single N2 molecule on a pristine free-standing InSe monolayer, noncovalently adsorbed by r2SCAN+rVV10 → COM–sheet midplane separation 5.95 Å, θ_tilt of the molecular axis from the sheet normal 82 °, net charge of the molecule from Bader analysis -0.01 e, minimum N(molecule)–Se(membrane) separation 3.77 Å, N–N bond length of the molecule 1.099 Å, maximum displacement of the membrane atoms 0.01 Å
amorphous SiO2 with a surface OH density of 4.1 nm⁻², reaction (O)2Zr(C5H5)(NMe2)* + H2O → (O)2Zr(C5H5)(OH)* + HNMe2 (co-reactant's ligand exchange; following O-H* + ZrCp(NMe2)3 → O-Zr(C5H5)(NMe2)2* + HNMe2 and then O-H* + O-Zr(C5H5)(NMe2)2* → (O)2Zr(C5H5)(NMe2)* + HNMe2; the grafted Zr is bonded to two O of the surface), simulation box cross-sectional area: 1.45 nm2 by HSE06-D3(BJ)//r2SCAN+rVV10 (remark: one patch of a glass that a learned potential made; the reference surface relaxed to a lower form) → lowest unoccupied energy level of the product slab with respect to vacuum, without any gaseous by-product -1.15 eV
reaction Ir(Me-amd)(CO)2* → Ir(Me-amd)(CO)* + CO* on Ir(111) precovered with 7.4 Si per nm², 1.61 nm² cell, Me-amd: N,N'-dimethylacetamidinate by r2SCAN+rVV10//rev-vdW-DF2 (remark: the same calculation in rev-vdW-DF2 missed its lab check on clean surfaces' barriers; the barrier may be far too high, as the path may not begin at the reactant's lowest pose; it binds differently on the clean surface) → transition-state energy relative to that on the clean surface, both referenced to the gas phase 2.28 eV
amorphous In-Ga oxide (In:Ga = 3:1), O atom (bonded to 4 In; 2.59 Å from the defect) at interstitial H (charge -1; as H on metal; nearest metals In at 1.9 Å, In at 2.0 Å, Ga at 2.7 Å, In at 3.2 Å and In at 3.2 Å) by r²SCAN (remark: such values missed their lab check; a learned potential made the glass; usually not the lowest form at this charge; includes a lasting rearrangement of the glass) → electric quadrupole coupling constant C_Q of the O-17 nucleus 2.59 MHz, asymmetry parameter η of the electric field gradient tensor 0.50
gallium(III) nitride, pair made of a B substitutional on Ga and the N self-interstitial (B_{Ga}–N_{i}), charge 0, Cs symmetry, local vibrational mode: the 9th highest of 10, in a phonon gap by r²SCAN → modal KE fraction (N neighbor, 1.36 Å from defect N) 0.02
a Ge dangling bond (backed by two Si and one Ge) with added F near the interface of SiO2 on relaxed Si0.5Ge0.5(001), 0.5 Å into the Si0.5Ge0.5 from interface 2 by r²SCAN (remark: one site in one model; shallow levels aren't counted; a lower structure may be missing) → lowest-energy charge state over the entire Si0.5Ge0.5 bandgap 0.00 e
gas-phase protolysis Rh(Me-amd)(CO)2 + CH3SH → Rh(CH3S)(CO)2 + HMe-amd, HMe-amd: N,N'-dimethylacetamidine, Me-amd: N,N'-dimethylacetamidinate by r2SCAN-D4//ωB97X-D3(BJ) (remark: the same calculation in ωB97M-V missed its lab check on transition metals' reaction enthalpies) → heat of reaction ΔH at 298 K 53.3 kJ mol⁻¹
rearranged configuration of F- and NH-bearing amorphous Si3N4, one impact of a neutral 35 eV Ar atom, normal incidence, aimed at a point 0.1 Å from the middle of the widest gap between the top atoms, trajectory passing 0.24 Å from H 1.7 Å below the top and 0.37 Å from N 2.5 Å below the top, slab at 0 K, depth measured down from the host's highest atom, negative above it by r2SCAN molecular dynamics (remark: one trajectory, not a mean; a learned potential made the glass) → slab KE at t = 1 fs 0.00 eV, slab KE at t = 6 fs 0.00 eV, slab KE at t = 11 fs 0.04 eV, slab KE at t = 16 fs 1.76 eV, slab KE at t = 21.5 fs 8.13 eV, slab KE at t = 22.5 fs 9.84 eV
SiCH3 adsorbate on Si-terminated NbSi2(10-12) bearing 9.8 C atoms nm⁻², slab area 1.53 × 10⁻¹⁴ cm² per cell by RPBE//rev-vdW-DF2 (remark: the same calculation in rev-vdW-DF2 missed its lab check on clean surfaces; the surface itself rearranges; the layer rearranges into a lower form than its reference; the search may have missed a lower arrangement of the layer; may include a further rebuilding of the surface; the layer is metastable) → formation energy E_f with respect to gaseous CH4, SiH4 and H2 1.07 eV, change in adsorption energy relative to the clean surface (positive = weaker binding) 1.20 eV
the reaction Al(CH3CH(CH2)CH3)2(Cp)* → Al(CH3CH(CH2)CH3)(Cp)* + CH3CH(CH2)CH3* on Al-terminated Ni2Al3(10-11) by harmonic transition-state theory on rev-vdW-DF2 (remark: this method missed its lab check on barriers) → log₁₀(k_−1/s⁻¹), reverse step, per site with θ = 1 for each reacting adsorbate, T = 300 °C 5.1, log10 of the reactive uptake coefficient per gas-surface collision at T = 300 °C 0.0
Si vacancy with added 3 H near the interface of SiO2 on 4H-SiC(11-20), 2.3 Å from interface 1, 4H-SiC side by HISS (remark: one site in one model; the defect moves or rebonds away from this site; its rebonding leaves an atom further out short of a bond; not checked against measurements) → passivation reaction energy Er w.r.t. H2 molecules, with the Fermi energy at the centre of the 4H-SiC band gap (negative values exothermic) -4.34 eV
alpha-Al2O3 (space group R-3c), C on Al's site next to La on Al's site, charge +1, C1 symmetry by r²SCAN → average distance between the defect C atom and 3 neighboring O atoms 1.294 Å, net μ_spin 0 μB